1. orthorhombic In2TeS in Fmmm, #69: GGA-PBE lowest optical phonon at the zone centre (negative if imaginary) -38.52 cm⁻¹
2. tetragonal PdCd2 in I4/mcm, #140: SevenNet-0 (machine-learned potential) lowest optical phonon at the zone centre (negative if imaginary) 51.78 cm⁻¹